Computed values

[MACE-MPA-0 (machine-learned potential)] BaPbZr2O6 (space group Pmm2): Hill-averaged shear modulus GH = 64.73 GPa, E_VRH = 167.8 GPa
[PBEsol] K2Ag2SeTe (space group P4mm): Hill-averaged shear modulus GH = 13.63 GPa, E_VRH = 35.35 GPa, C11 = 56.91 GPa, C12 = 9.04 GPa, C13 = 21.28 GPa
[MACE-MPA-0 (machine-learned potential)] Li5TaSe5 (space group C2/m): Hill-averaged shear modulus GH = 16.10 GPa, E_VRH = 41.53 GPa, ν (Hill average) = 0.289, vL (polycrystal) = 3.547 km/s, aggregate shear-wave velocity VS = 1.931 km/s, ΘD (elastic) = 231.2 K
[PBEsol] Li2TiO3 (lithium metatitanate) (space group Immm): Hill-averaged shear modulus GH = 97.37 GPa, E_VRH = 235.2 GPa, ν (Hill average) = 0.208, vL (polycrystal) = 8.592 km/s, aggregate shear-wave velocity VS = 5.218 km/s
[PBE+D3(BJ)] ordered ZrS0.5Se1.5 (space group P3m1): Hill-averaged shear modulus GH = 27.00 GPa, E_VRH = 65.38 GPa, C11 = 119.6 GPa, C12 = 24.49 GPa, C13 = 9.72 GPa
[PET-OMat-S (machine-learned potential)] Na4HgAs2 (space group R-3m): Hill-averaged shear modulus GH = 11.51 GPa, E_VRH = 29.17 GPa, C11 = 40.22 GPa, C12 = 10.10 GPa, C13 = 7.71 GPa, C33 = 57.66 GPa
[SevenNet-0 (machine-learned potential)] Ba2Ag2PAs (space group P-6m2): Hill-averaged shear modulus GH = 20.80 GPa, E_VRH = 54.25 GPa, C11 = 90.29 GPa, C12 = 42.23 GPa, C13 = 27.82 GPa, C33 = 56.14 GPa
[PET-OMat-S (machine-learned potential)] HfNbSi4 (space group Amm2): Hill-averaged shear modulus GH = 83.40 GPa, E_VRH = 208.8 GPa
[SevenNet-0 (machine-learned potential)] HfTa2CN2 (space group P3m1): Hill-averaged shear modulus GH = 82.12 GPa, E_VRH = 225.8 GPa, C11 = 404.3 GPa, C12 = 240.4 GPa, C13 = 258.2 GPa, C33 = 384.1 GPa
[EAM (force field)] Ti3Ag (space group Pm-3m): Hill-averaged shear modulus GH = 30.96 GPa, E_VRH = 84.27 GPa, C11 = 120.1 GPa, C12 = 91.22 GPa, C44 = 51.28 GPa, ν (Hill average) = 0.361
[PBEsol] antiperovskite Ca3PbO (space group Pm-3m): Hill-averaged shear modulus GH = 48.01 GPa, E_VRH = 112.5 GPa, C11 = 112.8 GPa, C12 = 29.25 GPa, C44 = 52.67 GPa, ν (Hill average) = 0.172
[PET-OMat-S (machine-learned potential)] Pb3Si5 (space group Pmm2): Hill-averaged shear modulus GH = 10.86 GPa, E_VRH = 30.35 GPa, ν (Hill average) = 0.397, vL (polycrystal) = 3.329 km/s, aggregate shear-wave velocity VS = 1.375 km/s, ΘD (elastic) = 153.4 K